DFT results

Formula, Space group, Theory, Formation energy from the elements [eV/atom]
MoCr2Al, Fm-3m, PET-OMat-S (machine-learned potential), -0.05